A surface O atom (bonded to Si, and to Hf of the adsorbate; 0.3 Å below the adsorbate-free surface's top heavy atom) beside the adsorbed product of the step O-Hf(OMe)3* → O-HfH(OMe)2* + H2C=O (earlier: Hf(OMe)4 monomer binds at O-H and loses OMe as MeOH) on α-cristobalite SiO2(101) slab with single (Q3) silanols at a coverage of 4.9 nm⁻² (coverage 0.61 per nm²) was studied in r2SCAN ΔSCF on r2SCAN+rVV10 geometries (remark: its lab check passed, but had no case like this; the product may have lower forms), where its O 1s core-level binding energy (CLBE, from the surface's pre-adsorption vacuum level, aligned to one measured peak) equals 537.16 eV, its O 1s binding energy shift relative to the substrate peak equals -0.81 eV, its initial-state component of the O 1s binding energy shift with respect to the substrate line equals -0.28 eV and its final-state contribution to the O 1s core-level shift relative to the substrate peak equals -0.53 eV.
Within RPBE-D3//r2SCAN+rVV10, Si2H6 adsorbed on the clean α-Al2O3(0001) surface (coverage 0.73 per nm², intact) (remark: not checked against measurements; at best metastable, as a reacted form is lower in r2SCAN+rVV10) is found to have an adsorption energy, negative when adsorption is favourable of -0.73 eV.